{"formula": "galena (lead sulfide)", "case": "hydrogen interstitial defect", "xc": "DD-RSH-CAM", "shortest H–S bond length, q = +1 [Å]": 1.36}